Simulation summary

formula	system	functional	remark	result
gas-phase ligand exchange SiH2I2 + Al(N(CH3)2)3 → SiHI2N(CH3)2 + AlH(N(CH3)2)2	-	transition-state theory with Eckart tunneling on ωB97M-V//ωB97X-D3(BJ)	not checked against measurements; part of the path wasn't followed, so the barrier may be higher; a far lower saddle may exist; overstated, as the saddle lies below the reactants	log10 k at 100 °C (high-pressure limit, k in cm³ molecule⁻¹ s⁻¹) -15.0; log10 k at 200 °C (high-pressure limit, k in cm³ molecule⁻¹ s⁻¹) -15.2; log10 k at 300 °C (high-pressure limit, k in cm³ molecule⁻¹ s⁻¹) -15.3; log10 k at 400 °C (high-pressure limit, k in cm³ molecule⁻¹ s⁻¹) -15.3
the gas-phase abstraction CuI + SiCl3 → Cu + SiCl3I	-	transition-state theory with Eckart tunneling on PW6B95-D3(BJ)//ωB97X-D3(BJ)	not checked against measurements; overstated, as the saddle lies below the reactants	log10 k at 100 °C (high-pressure limit, k in cm³ molecule⁻¹ s⁻¹) -9.7; log10 k at 200 °C (high-pressure limit, k in cm³ molecule⁻¹ s⁻¹) -10.2; log10 k at 300 °C (high-pressure limit, k in cm³ molecule⁻¹ s⁻¹) -10.8; log10 k at 400 °C (high-pressure limit, k in cm³ molecule⁻¹ s⁻¹) -11.3
gas-phase ligand exchange AlH(CH3CH(CH3)O)(CH3) + SiH4 → AlH2(CH3CH(CH3)O) + SiH3CH3	-	transition-state theory with Eckart tunneling on PBE0-D3(BJ)//ωB97X-D3(BJ)	not checked against measurements	log10 k at 100 °C (high-pressure limit, k in cm³ molecule⁻¹ s⁻¹) -27.9; log10 k at 200 °C (high-pressure limit, k in cm³ molecule⁻¹ s⁻¹) -25.0; log10 k at 300 °C (high-pressure limit, k in cm³ molecule⁻¹ s⁻¹) -23.1; log10 k at 400 °C (high-pressure limit, k in cm³ molecule⁻¹ s⁻¹) -21.7
protonolysis reaction TiFI₃(g) + HF(g) → TiF₂I₂(g) + HI(g)	-	transition-state theory with Eckart tunneling on ωB97M-V//ωB97X-D3(BJ)	this method missed its lab check on rates	log10 k at 100 °C (high-pressure limit, k in cm³ molecule⁻¹ s⁻¹) -17.2; log10 k at 200 °C (high-pressure limit, k in cm³ molecule⁻¹ s⁻¹) -16.2; log10 k at 300 °C (high-pressure limit, k in cm³ molecule⁻¹ s⁻¹) -15.5; log10 k at 400 °C (high-pressure limit, k in cm³ molecule⁻¹ s⁻¹) -15.0
ligand redistribution SiH(CH₃)₃(g) + SiH₄(g) → SiH₂(CH₃)₂(g) + SiH₃CH₃(g)	-	transition-state theory with Eckart tunneling on PBE0-D3(BJ)//ωB97X-D3(BJ)	not checked against measurements	log10 k at 100 °C (high-pressure limit, k in cm³ molecule⁻¹ s⁻¹) -51.9; log10 k at 200 °C (high-pressure limit, k in cm³ molecule⁻¹ s⁻¹) -43.8; log10 k at 300 °C (high-pressure limit, k in cm³ molecule⁻¹ s⁻¹) -38.4; log10 k at 400 °C (high-pressure limit, k in cm³ molecule⁻¹ s⁻¹) -34.7
gas-phase reaction of MoOF₄ with CH₃CH(CH₃)OH giving MoO(CH₃CH(CH₃)O)F₃ and HF	-	transition-state theory with Eckart tunneling on PW6B95-D3(BJ)//ωB97X-D3(BJ)	the same calculation in ωB97M-V missed its lab check on rates	log10 k at 100 °C (high-pressure limit, k in cm³ molecule⁻¹ s⁻¹) -15.8; log10 k at 200 °C (high-pressure limit, k in cm³ molecule⁻¹ s⁻¹) -15.6; log10 k at 300 °C (high-pressure limit, k in cm³ molecule⁻¹ s⁻¹) -15.5; log10 k at 400 °C (high-pressure limit, k in cm³ molecule⁻¹ s⁻¹) -15.4
gas-phase protolysis Ti(CH3)2Cp2 + HCOOH → Ti(HCOO)(CH3)Cp2 + CH4	-	transition-state theory with Eckart tunneling on r2SCAN-D4//ωB97X-D3(BJ)	the same calculation in ωB97M-V missed its lab check on rates	log10 k at 100 °C (high-pressure limit, k in cm³ molecule⁻¹ s⁻¹) -17.6; log10 k at 200 °C (high-pressure limit, k in cm³ molecule⁻¹ s⁻¹) -17.1; log10 k at 300 °C (high-pressure limit, k in cm³ molecule⁻¹ s⁻¹) -16.8; log10 k at 400 °C (high-pressure limit, k in cm³ molecule⁻¹ s⁻¹) -16.5
the gas-phase ligand exchange PtH2(CH3)Cp + BH3 → PtH3Cp + BH2CH3	-	transition-state theory with Eckart tunneling on r2SCAN-D4//ωB97X-D3(BJ)	not checked against measurements; a lower saddle may exist; part of the path wasn't followed, so the barrier may be higher	log10 k at 100 °C (high-pressure limit, k in cm³ molecule⁻¹ s⁻¹) -20.1; log10 k at 200 °C (high-pressure limit, k in cm³ molecule⁻¹ s⁻¹) -18.6; log10 k at 300 °C (high-pressure limit, k in cm³ molecule⁻¹ s⁻¹) -17.6; log10 k at 400 °C (high-pressure limit, k in cm³ molecule⁻¹ s⁻¹) -16.9
the gas-phase addition MoOCl4 + HCOOH → Mo(HCOO)(OH)Cl4	-	transition-state theory with Eckart tunneling on ωB97M-V//ωB97X-D3(BJ)	not checked against measurements; may be far slower at low pressure	log10 k at 100 °C (high-pressure limit, k in cm³ molecule⁻¹ s⁻¹) -29.9; log10 k at 200 °C (high-pressure limit, k in cm³ molecule⁻¹ s⁻¹) -26.6; log10 k at 300 °C (high-pressure limit, k in cm³ molecule⁻¹ s⁻¹) -24.5; log10 k at 400 °C (high-pressure limit, k in cm³ molecule⁻¹ s⁻¹) -22.9
protonolysis reaction SiF(OH)₃(g) + H₂O(g) → Si(OH)₄(g) + HF(g)	-	transition-state theory with Eckart tunneling on PW6B95-D3(BJ)//ωB97X-D3(BJ)	the same calculation in ωB97M-V missed its lab check on rates	log10 k at 100 °C (high-pressure limit, k in cm³ molecule⁻¹ s⁻¹) -28.1; log10 k at 200 °C (high-pressure limit, k in cm³ molecule⁻¹ s⁻¹) -25.3; log10 k at 300 °C (high-pressure limit, k in cm³ molecule⁻¹ s⁻¹) -23.4; log10 k at 400 °C (high-pressure limit, k in cm³ molecule⁻¹ s⁻¹) -22.0
gas-phase abstraction reaction between Co(acac)2 and NH₂ producing Co(CH₃C(O)CHC(CH₂)O)(acac) plus NH₃	acac: acetylacetonate	transition-state theory with Eckart tunneling on PBE0-D3(BJ)//ωB97X-D3(BJ)	not checked against measurements	log10 k at 100 °C (high-pressure limit, k in cm³ molecule⁻¹ s⁻¹) -14.1; log10 k at 200 °C (high-pressure limit, k in cm³ molecule⁻¹ s⁻¹) -13.9; log10 k at 300 °C (high-pressure limit, k in cm³ molecule⁻¹ s⁻¹) -13.7; log10 k at 400 °C (high-pressure limit, k in cm³ molecule⁻¹ s⁻¹) -13.5
protonolysis reaction Nb(CH₃O)₂Cl₃(g) + CH₃OH(g) → Nb(CH₃O)₃Cl₂(g) + HCl(g)	-	transition-state theory with Eckart tunneling on PW6B95-D3(BJ)//ωB97X-D3(BJ)	the same calculation in ωB97M-V missed its lab check on rates	log10 k at 100 °C (high-pressure limit, k in cm³ molecule⁻¹ s⁻¹) -15.3; log10 k at 200 °C (high-pressure limit, k in cm³ molecule⁻¹ s⁻¹) -15.1; log10 k at 300 °C (high-pressure limit, k in cm³ molecule⁻¹ s⁻¹) -15.0; log10 k at 400 °C (high-pressure limit, k in cm³ molecule⁻¹ s⁻¹) -14.9
formation of SnCl and GeH₃Cl from SnCl₂ and GeH₃ via gas-phase abstraction	-	transition-state theory with Eckart tunneling on PW6B95-D3(BJ)//ωB97X-D3(BJ)	overstated, as the saddle lies below the reactants	log10 k at 100 °C (high-pressure limit, k in cm³ molecule⁻¹ s⁻¹) -11.8; log10 k at 200 °C (high-pressure limit, k in cm³ molecule⁻¹ s⁻¹) -12.2; log10 k at 300 °C (high-pressure limit, k in cm³ molecule⁻¹ s⁻¹) -12.4; log10 k at 400 °C (high-pressure limit, k in cm³ molecule⁻¹ s⁻¹) -12.5
ligand redistribution GeH₃Cl(g) + BH₃(g) → GeH₄(g) + BH₂Cl(g)	-	transition-state theory with Eckart tunneling on r2SCAN-D4//ωB97X-D3(BJ)	not checked against measurements	log10 k at 100 °C (high-pressure limit, k in cm³ molecule⁻¹ s⁻¹) -17.1; log10 k at 200 °C (high-pressure limit, k in cm³ molecule⁻¹ s⁻¹) -16.1; log10 k at 300 °C (high-pressure limit, k in cm³ molecule⁻¹ s⁻¹) -15.5; log10 k at 400 °C (high-pressure limit, k in cm³ molecule⁻¹ s⁻¹) -15.0
ligand redistribution RhCl₃(g) + Si₂H₆(g) → RhHCl₂(g) + SiH₃SiH₂Cl(g)	-	transition-state theory with Eckart tunneling on PBE0-D3(BJ)//ωB97X-D3(BJ)	not checked against measurements; in ωB97M-V at 300 °C it's limited by collisions, so only an upper bound; a ground state's spin is unsure; needs a change of spin, so may be far slower; overstated, as the saddle lies below the reactants; a path in another spin may be far faster	log₁₀ k∞ at 100 °C (triplet PES, k∞ in cm³ molec⁻¹ s⁻¹) -9.5; log₁₀ k∞ at 200 °C (triplet PES, k∞ in cm³ molec⁻¹ s⁻¹) -9.4; log₁₀ k∞ at 300 °C (triplet PES, k∞ in cm³ molec⁻¹ s⁻¹) -9.4; log₁₀ k∞ at 400 °C (triplet PES, k∞ in cm³ molec⁻¹ s⁻¹) -9.4
the gas-phase protolysis SiHClI2 + HCl → SiCl2I2 + H2	-	transition-state theory with Eckart tunneling on PBE0-D3(BJ)//ωB97X-D3(BJ)	the same calculation in ωB97M-V missed its lab check on rates	log10 k at 100 °C (high-pressure limit, k in cm³ molecule⁻¹ s⁻¹) -35.4; log10 k at 200 °C (high-pressure limit, k in cm³ molecule⁻¹ s⁻¹) -30.8; log10 k at 300 °C (high-pressure limit, k in cm³ molecule⁻¹ s⁻¹) -27.7; log10 k at 400 °C (high-pressure limit, k in cm³ molecule⁻¹ s⁻¹) -25.6